{"formula": "ScGe₂TaO₆", "sg": "Fm-3m", "xc": "PBE", "conduction-band effective mass [m_0]": 0.28}